H⁻ production by DEA to gas-phase AlH₃ with AlH₂ as the neutral fragment
functional: B2GP-PLYP-D3(BJ)//ωB97X-D3(BJ)
remark: not checked against measurements
thermochemical threshold energy at 0 K: 3.00 eV

the gas-phase ion-pair formation e⁻ + Mo(NtBu)(NH2)2 → Mo(NtBu)(NH2)⁺ + NH2⁻ + e⁻
functional: B2GP-PLYP-D3(BJ)//ωB97X-D3(BJ)
remark: not checked against measurements; a ground state's spin is unsure; spin-contaminated
thermochemical threshold energy at 0 K: 9.56 eV

the gas-phase dissociative electron attachment e⁻ + ZnMe(SH) → ZnMe + SH⁻
functional: CCSD(T)//ωB97X-D3(BJ)
remark: not checked against measurements
thermochemical threshold energy at 0 K: 1.53 eV

the gas-phase dissociative ionization e⁻ + CF3OH → CF3O + H⁺ + 2 e⁻, parent molecule: trifluoromethanol
functional: CCSD(T)//ωB97X-D3(BJ)
thermochemical threshold energy at 0 K: 18.67 eV